When silicon at the Σ7 (321)[-111] symmetric tilt grain boundary in fcc copper (1 solute atom per 0.96 nm²) is calculated with RPBE (remark: the same calculation in r2SCAN missed its lab check), the energy change on moving the solute from a substitutional site in bulk Cu to the most stable segregation site is -0.38 eV.